Computed values

TiNbGe2 (space group #65), (010) slab, film thickness 9.4 Å
functional: GGA-PBEsol
mean distance to the nearest neighbour: 2.604 Å
distance between the film's outermost nuclei: 7.022 Å
shortest distance between two atoms: 2.586 Å